Calculated properties

| Formula | Symmetry | Theory | Total magnetic moment per atom [μ_B/atom] |
|---|---|---|---|
| cubic Ca2H6Re | #225 | r²SCAN | 0.00 |